Computed values

Ru2Co3Ir (space group P-3m1), (10-10) surface, 9.1 Å film | PBEsol | density of states within about 0.2 eV of the Fermi energy 1.291 states/eV per atom | spin polarization around the Fermi energy -25.11 % | maximum site-projected spin moment 1.771 μB